First-principles data

crystal & space group & system & functional & electron affinity [eV] \\
\hline
SrZnPdF6 & P312 & (10-11) surface, ending in F over F and Zn, from the bulk band edges & HSE06 & 4.00 \\
orthorhombic WY3O7 & No. 20 & (1 1 0) face, terminated by half a plane of O over 3 O, from the bulk band edges & HSE06 & 3.32 \\
rhombohedral SnZnF6 & No. 148 & (10-14) face, terminated by half a plane of F over half a plane of F and ZnSnF2, from the bulk band edges & r2SCAN & 6.01 \\
monoclinic C15H15Cl5Cu5N3S3 & No. 8 & (0 1 0) face, terminated by H over H, CN, C2H2 and Cl, from the bulk band edges & r²SCAN+rVV10 & 1.58 \\
BaSrAuAs & F-43m & (111) surface, ending in half a plane of Au over Ba, from the bulk band edges & HSE06 & 2.14 \\
rhombohedral SnMnF6 & No. 148 & (0001) face, terminated by half a plane of Mn over 3 F, from the bulk band edges & r²SCAN+U & 5.34 \\
monoclinic V3LaO9 & No. 11 & (1 1 1) face, terminated by half a plane of O over half a plane of O, half a plane of O and O, from the bulk band edges & HSE06 & 4.90 \\
orthorhombic SrB4S7 & No. 31 & (1 0 0) face, terminated by SrS over BS2, from the bulk band edges & HSE06 & 1.46 \\
triclinic C5H5CoN5O3 & No. 2 & (1 0 0) face, terminated by half a plane of H over half a plane of N, C, H, C, half a plane of C, H, C, N, O, C, half a plane of N, half a plane of H and N, from the bulk band edges & r²SCAN+rVV10 & 3.89 \\
tetragonal Ga2TeSe2 & No. 109 & (1 0 1) face, terminated by half a plane of Ga over Te, from the bulk band edges & HSE06 & 3.56 \\
monoclinic CuCa5O6 & No. 12 & (1 0 -1) face, terminated by O over Ca5CuO4, from the bulk band edges & HSE06 & 1.71 \\
monoclinic NH4AsO2 & No. 14 & (1 0 0) face, terminated by H over NH2O, from the bulk band edges & r²SCAN+rVV10 & 1.23 \\
Ba2PtO3 & Immm & (110) surface, ending in O over Ba2PtO2, from the bulk band edges & r2SCAN & 3.51 \\
SrMoSiO5 & C2/c & (11-1) surface, ending in Sr over O, from the bulk band edges & r²SCAN+U & 2.71 \\
monoclinic Ba2SiTe2Se2 & No. 11 & (1 0 -1) face, terminated by Ba over Te, from the bulk band edges & r²SCAN+rVV10 & 2.37 \\
monoclinic PbS3 & No. 11 & (1 0 2) face, terminated by Pb (out of PbS) over S (out of PbS) and S, from the bulk band edges & HSE06 & 4.01 \\
orthorhombic TaY2LaO7 & No. 63 & (0 0 1) face, terminated by Y2O3 over 2 O, from the bulk band edges & r2SCAN & 0.99 \\
NiScON & P4/mmm & (001) surface, ending in NiO over ScN, from the bulk band edges & r2SCAN & 3.50 \\
tetragonal CdCu2GeS4 & No. 121 & (1 0 3) face, terminated by Cu over S, from the bulk band edges & HSE06 & 4.20 \\
9R-BaRuO3 & R-3m & (10-11) surface, ending in BaO over Ba, from the bulk band edges & HSE06 & 1.71 \\
orthorhombic CdAg2GeS4 & No. 33 & (1 1 0) face, terminated by CdGeS2 over AgCdS, from the bulk band edges & r2SCAN & 4.84 \\
SrMn2Sb2 & P-3m1 & (10-11) surface, ending in Mn over Sb, from the bulk band edges & r²SCAN+rVV10 & 3.22 \\
hexagonal MnCsI3 & No. 194 & (10-11) face, terminated by half a plane of I over Mn, from the bulk band edges & HSE06 & 3.14 \\
2H-InAgO2 & No. 194 & (21-30) face, terminated by AgO2 over 2 In, from the bulk band edges & HSE06 & 4.27 \\
triclinic MnRbO2 & No. 2 & (1 0 0) face, terminated by Rb over Rb and Rb, from the bulk band edges & HSE06 & -0.67 \\
triclinic SrGeO3 & No. 2 & (0 1 1) face, terminated by Sr (out of SrO2) over O, 2 O (out of GeO3), O, SrGe, GeO (out of GeO3), O, Sr, 2 O (out of SrO2) and Ge2O2, from the bulk band edges & r2SCAN & 1.22 \\
double perovskite CrCa2SbO6 & - & (0 1 0) face, terminated by 2 O over Ca, from the bulk band edges & r²SCAN+U & 3.68 \\
Al3O3N & Pnma & (110) surface, ending in half a plane of Al over Al2O3N and Al, from the bulk band edges & HSE06 & 0.39 \\
Al2CoO4 spinel & - & (1 1 0) face, terminated by half a plane of Al over O, from the bulk band edges & HSE06 & 1.59 \\
orthorhombic WSr2O5 & No. 62 & (1 0 1) face, terminated by 2 O over Sr, from the bulk band edges & r2SCAN & 2.14 \\
monoclinic AsSe2 & No. 12 & (0 0 1) face, terminated by Se over Se and As, from the bulk band edges & HSE06 & 4.24 \\
cubic ordered Ga0.75Al0.25Sb & No. 215 & (2 1 0) face, terminated by half a plane of Sb over 2 Ga, from the bulk band edges & r²SCAN+rVV10 & 3.90 \\